Calculated properties

Formula  Symmetry  Method  Density of states within about 0.4 eV of the Fermi level [states/eV per atom]  Shear modulus (Hill average) [GPa]  Young's modulus (Hill average) [GPa]  Highest zone-centre vibration of the computed cell [cm⁻¹]  Energy of mixing from Sc2NO and Sc2NS in the R-3m structure [meV/atom]  Poisson's ratio (Hill average)
Sc6N3SO2  C2/m  HSE06  0.236  124.2  301.6  583.1  81.14  0.214